First-principles data

| Crystal | Symmetry | Functional | Lowest zone-center optical phonon frequency (negative if imaginary) [cm⁻¹] |
|---|---|---|---|
| ordered Pt3Sb0.5P0.5 | I4mm | PET-OMAD-S (machine-learned potential) | -62.94 |